formula  space group  theory  remark  result
Ca2VNi2  C2/m  PET-OMat-S (machine-learned potential)  -  shear modulus (Hill average) 27.70 GPa; Young's modulus (Hill average) 71.37 GPa; highest zone-centre vibration of the computed cell 247.0 cm⁻¹; Poisson's ratio (Hill average) 0.288; longitudinal speed of sound in a polycrystal 4.723 km/s; transverse speed of sound in a polycrystal 2.576 km/s
MgPdO3  R-3, no. 148  DFT (PBEsol)  -  shear modulus (Hill average) 74.85 GPa; Young's modulus (Hill average) 195.8 GPa; elastic constant C11 286.6 GPa; elastic constant C12 134.0 GPa; elastic constant C13 119.8 GPa
In3BN2As2  Cm, no. 8  PET-MAD-S 1.6 (machine-learned potential)  -  shear modulus (Hill average) 39.14 GPa; Young's modulus (Hill average) 102.4 GPa; Poisson's ratio (Hill average) 0.308; longitudinal speed of sound in a polycrystal 4.803 km/s; transverse speed of sound in a polycrystal 2.529 km/s; elastic Debye temperature 320.8 K
BaC2N2Se2  C2/c, no. 15  PET-OMat-S (machine-learned potential)  -  shear modulus (Hill average) 11.72 GPa; Young's modulus (Hill average) 29.08 GPa; Poisson's ratio (Hill average) 0.241; longitudinal speed of sound in a polycrystal 3.203 km/s; transverse speed of sound in a polycrystal 1.872 km/s; elastic Debye temperature 212.4 K
GaAl3Sb2As2  Pmm2, no. 25  PET-MAD-S 1.6 (machine-learned potential)  -  shear modulus (Hill average) 33.43 GPa; Young's modulus (Hill average) 84.13 GPa; highest zone-centre vibration of the computed cell 349.9 cm⁻¹; energy of mixing from GaAl3As4 and GaAl3Sb4 in the Pmm2 structure 33.27 meV/atom; Poisson's ratio (Hill average) 0.258; Vickers hardness (empirical estimate) 5.049 GPa
InSiTe3  R-3, no. 148  PET-OMAD-S+D3(BJ) (machine-learned potential)  -  shear modulus (Hill average) 17.14 GPa; Young's modulus (Hill average) 44.66 GPa; elastic constant C11 77.34 GPa; elastic constant C12 25.72 GPa; elastic constant C13 24.42 GPa; elastic constant C33 46.04 GPa
Mn2OsAl3  P4/mmm, no. 123  DFT (r2SCAN)  doubtful  shear modulus (Hill average) 90.71 GPa; Young's modulus (Hill average) 223.6 GPa; elastic constant C11 214.3 GPa; elastic constant C12 118.2 GPa; elastic constant C13 88.05 GPa; elastic constant C33 235.8 GPa
NiCuIn4  I422, no. 97  PET-OMat-S (machine-learned potential)  -  shear modulus (Hill average) 14.71 GPa; Young's modulus (Hill average) 41.27 GPa; elastic constant C11 100.5 GPa; elastic constant C12 59.39 GPa; elastic constant C13 59.73 GPa; elastic constant C33 80.84 GPa
Mg2CdZnSe2S2  Cm, no. 8  DFT (PBEsol)  -  shear modulus (Hill average) 18.24 GPa; Young's modulus (Hill average) 49.40 GPa; highest zone-centre vibration of the computed cell 341.9 cm⁻¹; energy of mixing from Mg2CdZnSe4 and Mg2CdZnS4 in the Cm structure 3.055 meV/atom; Poisson's ratio (Hill average) 0.354; longitudinal speed of sound in a polycrystal 4.552 km/s
GaIn2B2As5  Cm  MACE-MPA-0 (machine-learned potential)  -  shear modulus (Hill average) 27.51 GPa; Young's modulus (Hill average) 72.46 GPa; highest zone-centre vibration of the computed cell 392.9 cm⁻¹; energy of mixing from GaB4As5 and GaIn4As5 in the Cm structure 167.6 meV/atom; Poisson's ratio (Hill average) 0.317; Vickers hardness (empirical estimate) 4.154 GPa
TaMo2N3  R32, no. 155  PET-OMat-S (machine-learned potential)  -  shear modulus (Hill average) 179.9 GPa; Young's modulus (Hill average) 462.9 GPa; elastic constant C11 599.1 GPa; elastic constant C12 220.5 GPa; elastic constant C13 236.9 GPa; elastic constant C33 678.2 GPa
Ir3Si  P4/mmm, no. 123  MACE-MPA-0 (machine-learned potential)  -  shear modulus (Hill average) 123.8 GPa; Young's modulus (Hill average) 330.4 GPa; elastic constant C11 514.3 GPa; elastic constant C12 226.0 GPa; elastic constant C13 247.8 GPa; elastic constant C33 527.6 GPa
Ca2AuN  R3m, no. 160  PET-MAD-S 1.6 (machine-learned potential)  -  shear modulus (Hill average) 31.64 GPa; Young's modulus (Hill average) 81.05 GPa; elastic constant C11 102.8 GPa; elastic constant C12 38.32 GPa; elastic constant C13 40.33 GPa; elastic constant C33 112.0 GPa
Y2Sc3N5  C2/m  PET-MAD-S 1.6 (machine-learned potential)  -  shear modulus (Hill average) 138.5 GPa; Young's modulus (Hill average) 323.7 GPa; Poisson's ratio (Hill average) 0.168; longitudinal speed of sound in a polycrystal 8.334 km/s; transverse speed of sound in a polycrystal 5.264 km/s; elastic Debye temperature 738.9 K
CdPbPAs  I212121  PET-OMAD-S (machine-learned potential)  -  shear modulus (Hill average) 22.48 GPa; Young's modulus (Hill average) 58.72 GPa; Poisson's ratio (Hill average) 0.306; longitudinal speed of sound in a polycrystal 3.564 km/s; transverse speed of sound in a polycrystal 1.884 km/s; elastic Debye temperature 206.8 K
Hf2SnSb3  P-4m2, no. 115  PET-OMat-S (machine-learned potential)  -  shear modulus (Hill average) 44.28 GPa; Young's modulus (Hill average) 113.0 GPa; elastic constant C11 124.8 GPa; elastic constant C12 86.53 GPa; elastic constant C13 44.31 GPa; elastic constant C33 154.6 GPa
InGa2Sb3  C2221, no. 20  PET-OMat-S (machine-learned potential)  -  shear modulus (Hill average) 23.01 GPa; Young's modulus (Hill average) 58.10 GPa; Poisson's ratio (Hill average) 0.262; Vickers hardness (empirical estimate) 3.474 GPa; longitudinal speed of sound in a polycrystal 3.655 km/s; transverse speed of sound in a polycrystal 2.075 km/s
LaY3Fe4C4  I4mm  MACE-MPA-0 (machine-learned potential)  -  shear modulus (Hill average) 48.37 GPa; Young's modulus (Hill average) 123.3 GPa; elastic constant C11 196.3 GPa; elastic constant C12 34.82 GPa; elastic constant C13 65.53 GPa; elastic constant C33 110.6 GPa
Ag2ZnSnTe4  I-42m, no. 121  PET-OMat-S (machine-learned potential)  -  shear modulus (Hill average) 13.80 GPa; Young's modulus (Hill average) 36.88 GPa; elastic constant C11 47.70 GPa; elastic constant C12 32.34 GPa; elastic constant C13 31.68 GPa; elastic constant C33 50.92 GPa
CsCO3  R-3c  DFT (PBEsol)  -  shear modulus (Hill average) 3.41 GPa; Young's modulus (Hill average) 9.41 GPa; elastic constant C11 22.43 GPa; elastic constant C12 10.77 GPa; elastic constant C13 11.53 GPa; elastic constant C33 12.90 GPa
Au3CuAg2  C2/m, no. 12  EAM (force field)  -  shear modulus (Hill average) 36.61 GPa; Young's modulus (Hill average) 101.5 GPa; highest zone-centre vibration of the computed cell 166.8 cm⁻¹; energy of mixing from AuCu and AuAg in the P4/mmm structure 11.61 meV/atom; Poisson's ratio (Hill average) 0.386; longitudinal speed of sound in a polycrystal 3.620 km/s
Hf2Ir2BiSb  P-4m2  DFT (PBEsol)  -  shear modulus (Hill average) 67.38 GPa; Young's modulus (Hill average) 177.3 GPa; elastic constant C11 251.7 GPa; elastic constant C12 111.8 GPa; elastic constant C13 116.8 GPa
CaCu2AlS4  I-42m  DFT (PBEsol)  -  shear modulus (Hill average) 24.80 GPa; Young's modulus (Hill average) 66.60 GPa; elastic constant C11 145.5 GPa; elastic constant C12 78.54 GPa; elastic constant C13 49.72 GPa; elastic constant C33 64.68 GPa
Ca2GaIO6  R3, no. 146  DFT (PBEsol)  -  shear modulus (Hill average) 31.46 GPa; Young's modulus (Hill average) 79.90 GPa; elastic constant C11 147.8 GPa; elastic constant C12 62.94 GPa; elastic constant C13 29.68 GPa
ordered Mg0.5Cd0.5O  Pmmn, no. 59  MACE-MPA-0 (machine-learned potential)  -  shear modulus (Hill average) 62.42 GPa; Young's modulus (Hill average) 161.8 GPa; energy relative to the R-3m structure 10.50 meV/atom; Poisson's ratio (Hill average) 0.296; longitudinal speed of sound in a polycrystal 6.001 km/s; transverse speed of sound in a polycrystal 3.228 km/s
NbTi5C6  P-3m1, no. 164  PET-MAD-S 1.6 (machine-learned potential)  -  shear modulus (Hill average) 177.2 GPa; Young's modulus (Hill average) 428.8 GPa; elastic constant C11 479.1 GPa; elastic constant C12 126.1 GPa; elastic constant C13 137.6 GPa; elastic constant C33 457.2 GPa
TiPtAl2  Fm-3m  PET-OMat-S (machine-learned potential)  -  shear modulus (Hill average) 40.63 GPa; Young's modulus (Hill average) 110.9 GPa; elastic constant C11 177.0 GPa; elastic constant C12 117.0 GPa; elastic constant C44 49.74 GPa; Poisson's ratio (Hill average) 0.365
Zr3Ga5  Pmmm, no. 47  PET-MAD-S 1.6 (machine-learned potential)  -  shear modulus (Hill average) 49.02 GPa; Young's modulus (Hill average) 124.6 GPa; Poisson's ratio (Hill average) 0.271; longitudinal speed of sound in a polycrystal 4.681 km/s; transverse speed of sound in a polycrystal 2.625 km/s; elastic Debye temperature 330.9 K
Ba2CN2Br2  C2/m  DFT (PBEsol)  -  shear modulus (Hill average) 11.03 GPa; Young's modulus (Hill average) 30.06 GPa; Poisson's ratio (Hill average) 0.363; longitudinal speed of sound in a polycrystal 3.423 km/s; transverse speed of sound in a polycrystal 1.589 km/s
Zr2AgZn6  P6/mmm, no. 191  PET-OMAD-S (machine-learned potential)  -  shear modulus (Hill average) 38.62 GPa; Young's modulus (Hill average) 102.1 GPa; elastic constant C11 170.6 GPa; elastic constant C12 68.41 GPa; elastic constant C13 77.43 GPa; elastic constant C33 99.45 GPa
K2Sn2PSb  P3m1, no. 156  DFT (PBEsol)  -  shear modulus (Hill average) 15.96 GPa; Young's modulus (Hill average) 39.87 GPa; elastic constant C11 53.04 GPa; elastic constant C12 17.01 GPa; elastic constant C13 15.91 GPa
LiPt2Au9  P-3m1, no. 164  MACE-MPA-0 (machine-learned potential)  -  shear modulus (Hill average) 30.41 GPa; Young's modulus (Hill average) 84.85 GPa; elastic constant C11 190.8 GPa; elastic constant C12 118.1 GPa; elastic constant C13 103.9 GPa; elastic constant C33 180.5 GPa